Compound & Space group & Functional & Remark & Highest phonon wavenumber at q = 0 (without LO–TO splitting) [cm-1] \\
\hline
tetragonal Al5 Co1 & P4/mmm, tetragonal & EAM (force field) & without LO-TO splitting & 297 \\
trigonal Co2 Ga3 & P-3m1, trigonal & SevenNet-0 (machine-learned potential) & without LO-TO splitting & 243 \\
tetragonal Al6 Cu1 Pt1 & P4/mmm, tetragonal & EAM (force field) & without LO-TO splitting & 309 \\
Hg3CdSe2Te2 & R3m & PET-OMat-S (machine-learned potential) & without LO-TO splitting & 156 \\
Ba4ZnO5 & I4 & rigid-ion Morse (force field) & doubtful: it relaxed to a cell whose proportions differ from the given one's by over 8%; without LO-TO splitting & 473 \\
Y4CPb2 & I4/mmm & DFT-PBEsol & without LO-TO splitting & 468 \\
Ni2Cu5 & R-3m & PET-OMat-S (machine-learned potential) & without LO-TO splitting & 278 \\
tetragonal Au4 Ni1 Pt5 & P4/mmm, tetragonal & EAM (force field) & doubtful: it relaxed to a cell whose proportions differ from the given one's by over 8%; without LO-TO splitting & 219 \\
CdMg4SeTe4 & Imm2 & SevenNet-l3i5 (machine-learned potential) & without LO-TO splitting & 253 \\
monoclinic Ir3 Mn2 Mo1 & C2/m, monoclinic & MACE-MPA-0 (machine-learned potential) & not the ground state; without LO-TO splitting & 207 \\
tetragonal As1 Nb1 Sn1 & P4/nmm, tetragonal & DFT-PBEsol & without LO-TO splitting & 265 \\
tetragonal Fe1 Pb2 Rh4 Zn1 & P4/mmm, tetragonal & MACE-MPA-0 (machine-learned potential) & without LO-TO splitting & 177 \\